formula	symmetry	case	theory	remark	result
AlI2* dissociation to AlI* + I* on the (110) face of the γ phase of TiAl, Al-terminated	-	-	RPBE//rev-vdW-DF2	-	forward activation barrier from the adsorbed reactant 0.24 eV
amorphous gallium zinc oxide with an atomic Ga:Zn ratio of 1:1	-	Ga atom (neighbours O at 1.84, 1.87 and 1.98 Å; nearest metal Ga at 2.86 Å; 1.95 Å from the defect) with the most spin in its sphere at an O vacancy holding one H (charge 0; as H on metal; the missing O was bonded to 2 Ga and 1 Zn; nearest metals Ga at 1.6 Å, Ga at 2.0 Å, Zn at 2.2 Å, Ga at 3.3 Å and Ga at 3.5 Å)	HSE06 on r2SCAN geometries	a learned potential made the glass; it may ionize in a larger cell; this form is never the stable one in HSE06	spin-up minus spin-down s-electron count in the atomic PAW sphere 0.194 electrons; p-orbital spin population in the atom's PAW sphere 0.120 electrons; atomic d spin population ρd within the PAW radius 0.004 electrons
gas-phase dissociative ionization e⁻ + SiH3Et → SiH3 + C2H5⁺ + 2 e⁻	-	-	ωB97M-V//ωB97X-D3(BJ)	not checked against measurements	0 K thermochemical limit for the reaction 11.62 eV
amorphous oxide with a metal composition of In:Ga:Zn = 1:1:4	-	84 O atoms, pristine structure from quench run 1	LAK on r2SCAN geometries	such values missed their lab check; a learned potential made the glass	mean absolute ¹⁷O quadrupolar coupling constant C_Q over all sites 2.93 MHz; average absolute nuclear quadrupole coupling constant (C_Q) of ¹⁷O for the 26 sites with 3-fold metal coordination 4.20 MHz; average absolute nuclear quadrupole coupling constant (C_Q) of ¹⁷O for the 58 sites with 4-fold metal coordination 2.36 MHz
second Si–N cleavage intermediate of SiF3-N(SiH3)2 (SiN_x cluster model) in water with HF2⁻ as the attacking species	-	3 further explicit waters, etchant at 1 mol/L, associative path; at this point: adduct	B3LYP-D4/C-PCM	-	length of the Si–N bond to the leaving group 1.828 Å
(Al, Ta) co-doped rutile TiO2 with 2 Al and 2 Ta on Ti sites in 8 formula units	-	lowest arrangement found, stress-free, space group Imma, the ideal rutile cell's axes a ≤ b	PBEsol on r2SCAN+rVV10 geometries	not checked against measurements	site-averaged aa component of the Ti Born effective charge tensor 5.20 e; site-averaged b-axis Born effective charge of titanium 5.20 e; ⟨Z*cc⟩ of Ti 7.36 e; site-averaged aa component of the Al Born effective charge tensor 3.52 e; site-averaged b-axis Born effective charge of aluminum 3.52 e; ⟨Z*cc⟩ of Al 3.80 e
gaseous Al(iPr)Cl2	-	name: dichloro(isopropyl)aluminium	r2SCAN-D4//ωB97X-D3(BJ)	not checked against measurements	adiabatic electron affinity 1.04 eV; anion vertical detachment energy 2.02 eV
the reaction Mo((CH3)3CN)2(N(CH3)2)2* + H* → Mo((CH3)3CN)2(N(CH3)2)* + HN(CH3)2* on Mo(110) precovered with 4.6 H per nm²	-	1.75 nm² cell	rev-vdW-DF2	the barrier may be too low, as DFT didn't follow the whole path; DFT didn't follow the whole path	Mo-N bond length in the transition state (breaking bond) 2.28 Å; transition-state N–H distance for the bond being formed 1.33 Å; ν_imag of the transition state (magnitude, slab frozen) 1115 cm-1; q_ads(TS), net Bader charge -1.40 e; ZPE correction to the forward barrier -0.01 eV
Ag at the coincidence-site interface formed by Cu(111) and 3C-SiC(-1-1-1) with C termination	-	substitutional on Cu (0.9 Å from the interface plane, one solute per 0.72 nm²), 13:9 commensurate cells, misorientation 13.9°, SiC strains -1.4% and -1.4%	r²SCAN	not checked against measurements; an idealized interface, with no sites tried inside the SiC	segregation energy relative to a substitutional site in bulk Cu (negative = favorable segregation) 0.08 eV
gas-phase dissociative ionization e⁻ + VCp2 → VCp⁺ + Cp + 2 e⁻	-	-	PBE0-D3(BJ)//ωB97X-D3(BJ)	not checked against measurements	0 K thermochemical limit for the reaction 10.60 eV
adsorbed Al(CH3)F2 on Al/Co-terminated CoAl(110)	-	-	rev-vdW-DF2	some starts fell apart, so it may be short-lived	ZPE change on adsorption 0.01 eV; q_ads (Bader) -0.36 e; adsorption-induced work function change at a coverage of one adsorbate per 0.91 nm² 0.09 eV; wavenumber of the stiffest harmonic adsorbate mode 3010 cm-1
clean tungsten (110) surface	-	reaction HfCp(NMe2)3 → C11H22HfN3* + H* (by C-H scission; HfCp(NMe2)3 = (cyclopentadienyl)tris(dimethylamido)hafnium) at a full inhibitor layer of (dimethylamino)trimethylsilane (bound by SiMe3(NMe2) → SiC5H14N* + ½ H2; 2.0 per nm²), less one molecule per cell,, supercell area 1.48 nm², p_gas = 10 Pa	transition-state theory on rev-vdW-DF2//r2SCAN+rVV10	not checked against measurements; an unconfirmed saddle; with estimated vibrations	Arrhenius activation energy of the surface reaction starting from the adsorbed state at 250 °C 0.89 eV; log10[k(250 °C)/s⁻¹] for the adsorbed precursor state reacting 4.6; log10 of the reverse rate constant in s⁻¹ at 250 °C 0.2; log10 of the reactive sticking coefficient at 250 °C -0.9
amorphous indium zinc oxide with an atomic In:Zn ratio of 1:2	-	O atom (bonded to 2 In and 2 Zn; 3.85 Å from the defect) at an O vacancy holding one H (charge -1; as H on metal; the missing O was bonded to 1 In and 2 Zn; nearest metals Zn at 1.8 Å, Zn at 2.0 Å, In at 2.2 Å, In at 3.2 Å and Zn at 3.3 Å)	LAK on r2SCAN geometries	such values missed their lab check; a learned potential made the glass; it may ionize in a larger cell; metals trap two of the electrons, and in HSE06 such forms are almost never as stable as charge +1	nuclear quadrupole coupling constant C_Q of ¹⁷O -2.80 MHz
OH-passivated 4H-SiC(0001) (one Si–OH bond per topmost Si)	-	(dimethylamino)trimethylsilane adsorbed, supercell area 0.98 nm², p_gas = 10 Pa	transition-state theory on r2SCAN+rVV10	not checked against measurements; on the hexagonally stacked one of this polytype's two terraces	log10(equilibrium coverage) of the molecularly adsorbed species at 250 °C, as a fraction of sites and with reactions neglected -8.4
the gas-phase protolysis TaCl5 + N2H4 → Ta(NH2NH)Cl4 + HCl	-	-	ωB97X-D3(BJ)	-	Ta–Cl interatomic distance for the bond that reacts in the first reactant 2.27 Å; Ta-Cl Mayer BO (reacting bond, reactant 1) 1.22; Ta Hirshfeld charge (first reactant) 0.61 e; r(H-N) for the reacting bond of reactant 2 1.02 Å; H–N Mayer bond order in the second reactant (reacting bond) 0.99
fcc Cu(111) / 7 atomic planes of Ta-terminated WC-type TaN(0001) / fcc Cu(111) junction	-	stack listed bottom to top, 4:3:4 surface unit cells, maximum strain 0.4%, twist between close-packed rows of successive crystals 30° then 30°, leads twinned	r²SCAN	an idealized interface	lower copper net Bader charge per unit area -3.6 e/nm²; net Bader charge per unit area of the TaN 7.3 e/nm²; net Bader charge of the upper Cu normalised to interface area -3.6 e/nm²
gas-phase dissociative electron attachment e⁻ + SiMe2(iBu) → SiMe2 + iBu⁻	-	-	B2GP-PLYP-D3(BJ)//ωB97X-D3(BJ)	not checked against measurements	0 K thermochemical limit for the reaction 2.60 eV
the gas-phase dissociative electron attachment e⁻ + Mo(NtBu)(NMe2)2 → Mo(NMe2)2 + NtBu⁻	-	-	PBE0-D3(BJ)//ωB97X-D3(BJ)	not checked against measurements; the double hybrid and the other functionals disagree; a ground state's spin is unsure	0 K thermochemical limit for the reaction 4.14 eV
SiH3I adsorbed at the Ru/Si-terminated (110) face of CsCl-type RuSi	-	-	rev-vdW-DF2	a pose with a barely broken bond is lower; some starts fell apart, so it may be short-lived	smallest bond length between Si of the adsorbate and Ru of the surface 2.43 Å; smallest bond length between H of the adsorbate and Ru of the surface 1.68 Å; maximum Si–H bond distance in the adsorbate 1.82 Å; r(Si–I) within the adsorbate 2.50 Å
single Cu atom adsorbed at the B step edge (triangular microfacet) of Pt(111)	-	-	transition-state theory on RPBE with PBEsol's prefactor	the same calculation in r2SCAN+rVV10 missed its lab check on barriers; the program warned about an electronic state	per-path rate constant for interlayer hopping down the step at 25 °C 1.1e+06 s⁻¹; per-path rate constant for interlayer hopping down the step at 100 °C 2.2e+07 s⁻¹; per-path rate constant for interlayer hopping down the step at 250 °C 6.3e+08 s⁻¹; per-path rate constant for interlayer hopping down the step at 400 °C 4.1e+09 s⁻¹
one Hf atom on free-standing monolayer 1H-MoS2 with one Mo vacancy	-	-	rev-vdW-DF2 on r2SCAN+rVV10 geometries	the same calculation in r2SCAN+rVV10 missed its lab check	Eb at the lowest-energy site, relative to the free atom (positive = bound) 13.78 eV; energy of the most strongly bound site measured from the adatom state on the pristine sheet -11.17 eV
gas-phase reaction [Sc(NH2)3]2 → 2 Sc(NH2)3	-	-	a collision-limit estimate on r2SCAN-D4//PBE0-D3(BJ)	not checked against measurements	log10(k∞,max/s⁻¹) at 200 °C -9.2; log10(k∞,max/s⁻¹) at 300 °C -4.4; log10(k∞,max/s⁻¹) at 400 °C -1.0
Si(100)(2×1)-F, one F atop each dimer atom	-	etch step F2(g) → F (on a further Si and a further Si) + F (on the site's own Si), with the surface's Si-Si parted (the first reaction of F2 near the Si-Ge back bond of (*Ge)2SiF2; once the site has reacted with 1 F2; Ge in place of three of the site's Si neighbours), 1.18 nm² surface cell	r2SCAN+rVV10	-	zero-point correction to the adsorption energy before reaction 0.02 eV; zero-point vibrational energy correction to the reaction energy, separated reactants to product 0.06 eV
zinc monoxide	P63mc	Li substituting for Zn at the I1 intrinsic stacking fault on (0001), charge state -1	PBEsol on r2SCAN geometries	not checked against measurements	dopant segregation energy at the site closest to the fault plane, taken from the side of the polar fault with the lower dopant energy, negative values meaning segregation is favored 0.065 eV; dopant segregation energy at the most favorable site near the fault, taken from the side of the polar fault with the lower dopant energy, negative values meaning segregation is favored 0.004 eV